Simulation summary

With r²SCAN+rVV10, we obtain for Fe on W's site beside O on Se's site in free-standing monolayer 2H-WSe2 (remark: a lower bound, as the guest's own compounds aren't counted; not checked against measurements) a W-rich neutral formation energy relative to bcc Fe for Fe and gas-phase O<sub>2</sub> for O of -0.06 eV and a Se-rich neutral formation energy relative to bcc Fe for Fe and gas-phase O<sub>2</sub> for O of -0.87 eV. Calculations on Cl substituting for an outer S atom in free-standing monolayer TiS<sub>3</sub> with rev-vdW-DF2 (remark: a carrier spreads over the cell; not checked against measurements) yield a ΔH<sub>f</sub> of the neutral defect from Cl<sub>2</sub> gas and α-S of 0.00 eV. Calculations on Cl on S's site beside Cl on S's site across the layer in free-standing monolayer 2H-WS2 with r²SCAN+rVV10 (remark: not checked against measurements) yield a ΔH<sub>f</sub> of the neutral defect from Cl<sub>2</sub> gas and α-S of 2.64 eV. With HSE06, we obtain for an adatom of Fe on free-standing monolayer 2H-MoTe2 (remark: the same atoms are lower as another defect; a hybrid suits the metal reservoir poorly; not checked against measurements) an uncharged-defect formation energy (μ_Fe from bulk bcc Fe) of 2.64 eV.